At the the study of adsorption in BEEF-vdW (on RPBE's structures) level, a (10-10) slab of hexagonal Ta5Ga3B (P63/mcm) shows a standard deviation of the hydrogen adsorption energy over the BEEF-vdW ensemble of 0.05 eV. According to r2SCAN+rVV10, triclinic VCd3Zn4Sn8Sb16 (P1) (remark: the magnetic order is undecided) has a max. atomic moment of 2.41 μB, a magnetization of 0.03 T and an E(lowest non-FM order) − E(FM) of 1 meV per magnetic atom. At the r2SCAN+rVV10 level, tetragonal K2PdBr4 (potassium tetrabromopalladate) (P4/mmm) shows an elastic shear modulus of 9 GPa and an E of 22 GPa. At the DFT-r2SCAN level, triclinic Cu16CoMo7O32 (P1) (remark: the magnetic order is undecided) shows a max. atomic moment of 2.66 μB, a magnetization of 0.00 T and an E(lowest non-FM order) − E(FM) of 0.0 meV per magnetic atom. At the r2SCAN for the defects, against the other code's G0W0 band edges level, tetragonal Zr3SiO8 (I-42m) shows a p-type doping limit above the G0W0 VBM of 1.77 eV and an n-type doping limit below the G0W0 CBM of 0.44 eV. At the DFT-r2SCAN level, hexagonal Mg4NiCu (P6222) shows a V/N of 17.2 Å³/atom. According to r2SCAN+rVV10, tetragonal Cu4TiSe4 (I-42m) has an elastic shear modulus of 33 GPa and an E of 85 GPa. At the DFT-r2SCAN level, a (100) slab of tetragonal Cu4Ag (I4/m) shows a γ_surf of 1.46 J/m².